Calculations on the Ga_Sn defect in orthorhombic SnGe7 (Pmm2) (site fraction 1/4) with PET-OMat-S (machine-learned potential) yield an energy of substitution of -0.10 eV.